Relaxed structures from a DFT study of the aqueous cleavage of the B-O bond of BF2-OSi(OH)3 (a cluster model of borosilicate glass) by F⁻; 3 further explicit waters

They can include metastable forms and fragments. Learned potentials proposed many of the starting structures.

The reactants' complex (1 B, 3 F, 9 H, 7 O and 1 Si atoms, charge -1, singlet), relaxed in B3LYP-D4 in a continuum of water:
21
pbc="F F F"
O -1.878 -0.599 -0.97
Si -1.518 0.964 -0.731
O -1.759 1.497 0.775
O -2.422 1.788 -1.808
O 0.096 1.233 -1.068
B 1.057 0.748 -1.852
F 0.861 -0.224 -2.752
F 2.304 1.229 -1.777
F -0.577 0.099 2.483
O -0.85 -2.064 0.989
O 1.846 -2.085 0.258
O 1.89 0.274 1.653
H -1.531 -1.236 -0.275
H -1.294 0.978 1.52
H -2.352 2.754 -1.848
H -0.773 -1.322 1.646
H 0.078 -2.202 0.688
H 1.993 -1.937 -0.688
H 1.949 -1.197 0.684
H 0.952 0.249 1.995
H 1.926 1.054 1.079

The products' complex (1 B, 3 F, 9 H, 7 O and 1 Si atoms, charge -1, singlet), relaxed in B3LYP-D4 in a continuum of water:
21
pbc="F F F"
O -2.583 1.373 2.092
Si -1.356 0.522 1.408
O 0.1 1.137 1.828
O -1.533 -0.977 2.027
O -1.546 0.558 -0.218
B 1.504 -0.64 -1.692
F 2.104 -0.749 -0.424
F 2.236 -1.391 -2.64
F 1.565 0.739 -2.098
O 1.421 2.582 -0.024
O -0.417 -2.872 0.448
O 0.129 -1.091 -1.591
H -2.521 2.339 2.09
H 0.575 1.699 1.161
H -1.115 -1.719 1.514
H 0.902 3.339 -0.337
H 1.477 1.979 -0.793
H -0.935 -0.006 -0.759
H 0.42 -3.217 0.794
H -0.163 -2.322 -0.332
H -0.263 -1.282 -2.456

An intermediate (1 B, 3 F, 9 H, 7 O and 1 Si atoms, charge -1, singlet), relaxed in B3LYP-D4 in a continuum of water:
21
pbc="F F F"
O 0.071 -0.003 -2.175
Si -0.042 1.272 -1.159
O 1.397 1.67 -0.49
O -0.516 2.483 -2.166
O -1.084 1.031 0.058
B -2.361 0.409 0.209
F -2.204 -0.979 0.585
F -3.131 0.431 -0.982
F -3.098 1.041 1.24
O 1.384 -2.137 -1.166
O 1.914 0.391 1.837
O 0.303 -1.783 1.337
H 0.566 -0.798 -1.845
H 1.614 1.243 0.38
H -0.73 3.339 -1.767
H 2.337 -1.968 -1.118
H -0.618 -1.51 1.135
H 1.327 -0.399 1.759
H 1.572 0.883 2.598
H 1.068 -2.094 -0.231
H 0.231 -2.522 1.96

An intermediate (1 B, 3 F, 9 H, 7 O and 1 Si atoms, charge -1, singlet), relaxed in B3LYP-D4 in a continuum of water:
21
pbc="F F F"
O -0.153 0.28 2.278
Si -0.983 1.118 1.139
O -0.06 2.276 0.432
O -2.152 1.873 2.006
O -1.584 0.159 -0.013
B -1.642 -1.24 -0.346
F -2.617 -1.444 -1.355
F -1.981 -2.034 0.786
F 0.471 -0.554 -2.751
O 1.726 -1.049 0.763
O 1.863 1.007 -1.069
O -0.356 -1.752 -0.897
H 0.591 -0.26 1.923
H 0.649 1.937 -0.167
H -2.8 2.411 1.529
H 2.51 -1.564 1.004
H 2.031 -0.34 0.148
H 1.424 0.521 -1.807
H 2.625 1.462 -1.457
H 0.059 -1.126 -1.902
H 0.381 -1.68 -0.244
